DFT results

[r²SCAN+rVV10] As₃SbTe₄Y₈ (R3̄m, rhombohedral): Re(ε) at 633 nm = 6.1, imaginary part of the dielectric constant at a wavelength of 633 nm = 4.4